{"formula": "ordered Ba0.25Sr0.75O", "sg": "Pm-3m", "xc": "G0W0 with the Bethe-Salpeter equation (from r2SCAN)", "computed optical energy gap from BSE on top of G0W0 [eV]": 4.18, "energy of the lowest-lying direct excitonic state at the G₀W₀+BSE level [eV]": 4.18, "computed binding energy of the exciton associated with the optical gap [eV]": 0.46}
{"formula": "Li3AuC4", "sg": "C2/m", "xc": "G0W0 with the Bethe-Salpeter equation (from r2SCAN)", "remark": "estimated for the indirect exciton, with the direct one at 4.21 eV", "computed optical energy gap from BSE on top of G0W0 [eV]": 3.72}
{"formula": "Si5As3H", "sg": "C2/m", "xc": "G0W0 with the Wannier-Mott model (from r2SCAN)", "remark": "with the binding by the Wannier-Mott model", "computed optical energy gap from BSE on top of G0W0 [eV]": 1.77}
{"formula": "Lu2B4O8(C2O4)", "sg": "P-1", "xc": "G0W0 with the Bethe-Salpeter equation (from r2SCAN)", "computed optical energy gap from BSE on top of G0W0 [eV]": 4.10, "energy of the lowest-lying direct excitonic state at the G₀W₀+BSE level [eV]": 4.12, "computed binding energy of the exciton associated with the optical gap [eV]": 2.55}
{"formula": "strontium thiocyanate", "sg": "C2/c", "xc": "G0W0 with the Bethe-Salpeter equation (from r2SCAN)", "computed optical energy gap from BSE on top of G0W0 [eV]": 4.82, "energy of the lowest-lying direct excitonic state at the G₀W₀+BSE level [eV]": 4.90, "computed binding energy of the exciton associated with the optical gap [eV]": 1.77}
{"formula": "Sc4(SO4)5(S2O3)", "sg": "P1", "xc": "G0W0 with the Bethe-Salpeter equation (from r2SCAN)", "computed optical energy gap from BSE on top of G0W0 [eV]": 4.73, "energy of the lowest-lying direct excitonic state at the G₀W₀+BSE level [eV]": 4.75, "computed binding energy of the exciton associated with the optical gap [eV]": 2.00}
{"formula": "strontiohurlbutite (SrBe2(PO4)2)", "xc": "G0W0 with the Bethe-Salpeter equation (from r2SCAN)", "computed optical energy gap from BSE on top of G0W0 [eV]": 8.44, "energy of the lowest-lying direct excitonic state at the G₀W₀+BSE level [eV]": 8.44, "computed binding energy of the exciton associated with the optical gap [eV]": 0.91}
{"formula": "fresnoite (Ba2TiSi2O8)", "xc": "G0W0 with the Bethe-Salpeter equation (from r2SCAN)", "computed optical energy gap from BSE on top of G0W0 [eV]": 4.92, "energy of the lowest-lying direct excitonic state at the G₀W₀+BSE level [eV]": 4.99, "computed binding energy of the exciton associated with the optical gap [eV]": 2.14}
{"formula": "sodium hexafluoroarsenate", "sg": "Fm-3m", "xc": "G0W0 with the Bethe-Salpeter equation (from r2SCAN)", "computed optical energy gap from BSE on top of G0W0 [eV]": 8.18, "energy of the lowest-lying direct excitonic state at the G₀W₀+BSE level [eV]": 8.18, "computed binding energy of the exciton associated with the optical gap [eV]": 3.53}
{"formula": "BaPb2Cl6", "sg": "P3", "xc": "G0W0 with the Bethe-Salpeter equation (from r2SCAN)", "computed optical energy gap from BSE on top of G0W0 [eV]": 5.01, "energy of the lowest-lying direct excitonic state at the G₀W₀+BSE level [eV]": 5.01, "computed binding energy of the exciton associated with the optical gap [eV]": 0.54}
{"formula": "zinc-blende CdS", "sg": "F-43m", "experimental value": "band gap 2.42 eV (sphalerite, 298 K)", "xc": "G0W0 with the Wannier-Mott model (from r2SCAN)", "remark": "with the Wannier-Mott model standing in for that equation", "computed optical energy gap from BSE on top of G0W0 [eV]": 2.31}
{"formula": "Sr2H3Br", "sg": "P-3m1", "xc": "G0W0 with the Wannier-Mott model (from r2SCAN)", "remark": "with the Wannier-Mott model standing in for that equation", "computed optical energy gap from BSE on top of G0W0 [eV]": 3.88}
{"formula": "CsK2BO3", "sg": "Pmmn", "xc": "G0W0 with the Bethe-Salpeter equation (from r2SCAN)", "remark": "estimated for the indirect exciton, with the direct one at 4.94 eV", "computed optical energy gap from BSE on top of G0W0 [eV]": 4.80}
{"formula": "Cs2HBr", "sg": "P4/mmm", "xc": "G0W0 with the Bethe-Salpeter equation (from r2SCAN)", "remark": "estimated for the indirect exciton, with the direct one at 5.03 eV", "computed optical energy gap from BSE on top of G0W0 [eV]": 4.62}
{"formula": "MgGe(BO3)2", "sg": "P-31c", "xc": "G0W0 with the Bethe-Salpeter equation (from r2SCAN)", "computed optical energy gap from BSE on top of G0W0 [eV]": 6.59, "energy of the lowest-lying direct excitonic state at the G₀W₀+BSE level [eV]": 6.59, "computed binding energy of the exciton associated with the optical gap [eV]": 0.57}
{"formula": "rutile (titania)", "experimental value": "band gap 3.02 eV (rutile)", "xc": "G0W0 with the Bethe-Salpeter equation (from r2SCAN)", "computed optical energy gap from BSE on top of G0W0 [eV]": 3.15, "energy of the lowest-lying direct excitonic state at the G₀W₀+BSE level [eV]": 3.16, "binding energy of the lowest-lying singlet exciton with one-shot GW energies [eV]": 0.23}
{"formula": "LuInN2", "sg": "R-3m", "xc": "G0W0 with the Wannier-Mott model (from r2SCAN)", "remark": "with the Wannier-Mott model standing in for that equation, estimated for the indirect exciton, with the direct one at 2.71 eV", "computed optical energy gap from BSE on top of G0W0 [eV]": 2.41}
{"formula": "caesium dichlorobromide", "sg": "Pnma", "xc": "G0W0 with the Bethe-Salpeter equation (from r2SCAN)", "computed optical energy gap from BSE on top of G0W0 [eV]": 3.03, "energy of the lowest-lying direct excitonic state at the G₀W₀+BSE level [eV]": 3.08, "computed binding energy of the exciton associated with the optical gap [eV]": 2.43}
{"formula": "NaScSi2O6", "sg": "C2/c", "xc": "G0W0 with the Bethe-Salpeter equation (from r2SCAN)", "computed optical energy gap from BSE on top of G0W0 [eV]": 7.10, "energy of the lowest-lying direct excitonic state at the G₀W₀+BSE level [eV]": 7.10, "computed binding energy of the exciton associated with the optical gap [eV]": 1.60}
{"formula": "Ba2TaO3N", "sg": "Cmcm", "xc": "G0W0 with the Bethe-Salpeter equation (from r2SCAN)", "computed optical energy gap from BSE on top of G0W0 [eV]": 1.95, "energy of the lowest-lying direct excitonic state at the G₀W₀+BSE level [eV]": 1.95, "computed binding energy of the exciton associated with the optical gap [eV]": 0.31}
{"formula": "rubidium potassium oxide RbKO", "sg": "Pnma", "xc": "G0W0 with the Bethe-Salpeter equation (from r2SCAN)", "computed optical energy gap from BSE on top of G0W0 [eV]": 3.94, "energy of the lowest-lying direct excitonic state at the G₀W₀+BSE level [eV]": 3.94, "computed binding energy of the exciton associated with the optical gap [eV]": 0.46}
{"formula": "ordered Mg0.5Zn0.5S", "sg": "Pmc21", "xc": "G0W0 with the Wannier-Mott model (from r2SCAN)", "remark": "with the Wannier-Mott model standing in for that equation", "computed optical energy gap from BSE on top of G0W0 [eV]": 4.36}
{"formula": "bridgmanite (magnesium metasilicate)", "sg": "Pnma", "experimental value": "MgSiO3 (enstatite, Pbca): band gap 8.8 eV (300 K, normal-incidence specular reflectance)", "xc": "G0W0 with the Bethe-Salpeter equation (from r2SCAN)", "remark": "estimated for the indirect exciton, with the direct one at 9.05 eV", "computed optical energy gap from BSE on top of G0W0 [eV]": 8.96}
{"formula": "Na4P2Se6", "sg": "Cmce", "xc": "G0W0 with the Wannier-Mott model (from r2SCAN)", "remark": "with the binding by the Wannier-Mott model", "computed optical energy gap from BSE on top of G0W0 [eV]": 3.58}